Simulation summary

MgCdCo4O8 in F-43m
functional: GGA-PBE
E_mix (ref. CdCo2O4 and MgCo2O4, both Fd-3m): 13.93 meV atom⁻¹